First-principles data

- Mg2Si2AsP3 (space group C2): r2SCAN (remark: signs depend on the cell's orientation) electro-optic coefficient r32 2.05 pm/V, electro-optic coefficient r43 1.99 pm/V, electro-optic coefficient r61 -1.94 pm/V, electro-optic coefficient r12 -1.86 pm/V, electro-optic coefficient r41 1.48 pm/V, electro-optic coefficient r52 1.45 pm/V
- BaSrMg2F8 (space group I-4): r2SCAN (remark: signs depend on the cell's orientation) electro-optic coefficient r51 0.37 pm/V, electro-optic coefficient r13 0.21 pm/V, electro-optic coefficient r41 0.05 pm/V, electro-optic coefficient r63 0.04 pm/V
- MoLaN3 (space group R3c): r2SCAN (remark: signs depend on the cell's orientation) electro-optic coefficient r33 -13.7 pm/V, electro-optic coefficient r51 -13.3 pm/V, electro-optic coefficient r13 -4.79 pm/V, electro-optic coefficient r22 -4.06 pm/V
- Sr2As6O11 (space group P1): r2SCAN (remark: signs depend on the cell's orientation) electro-optic coefficient r21 -0.45 pm/V, electro-optic coefficient r63 0.43 pm/V, electro-optic coefficient r53 -0.39 pm/V, electro-optic coefficient r51 0.33 pm/V, electro-optic coefficient r31 -0.20 pm/V, electro-optic coefficient r52 0.13 pm/V